one Pt adatom on freestanding perfect 1H-WSe2 monolayer with the in-plane lattice expanded by 4% biaxially by RPBE on r²SCAN+rVV10 geometries (remark: not checked against measurements; the top is a crossing of two electronic states; assumes that the spin changes freely) -> through-sheet diffusion barrier from the deepest site 1.16 eV
isolated Hf atom on free-standing monolayer 1H-MoS2 with one Re-for-Mo substitution by HSE06+rVV10 on r²SCAN+rVV10 geometries (remark: not checked against measurements; a lower state that displaces an atom of the sheet isn't counted) -> through-sheet diffusion barrier from the deepest site 1.89 eV
Mo single atom + 2 V_S2 (adjacent columns) in free-standing 1H-MoS2 monolayer by HSE06+rVV10 on r²SCAN+rVV10 geometries (remark: not checked against measurements; leaving the opening costs more) -> through-sheet diffusion barrier from the deepest site 1.54 eV
one Ti atom on free-standing pristine monolayer 1H-MoSe2 by r²SCAN+rVV10 (remark: not checked against measurements; the saddle is unconfirmed; the highest hop lies on one face, not in the crossing; assumes that the spin changes freely; a lower state that displaces an atom of the sheet isn't counted) -> through-sheet diffusion barrier from the deepest site 1.05 eV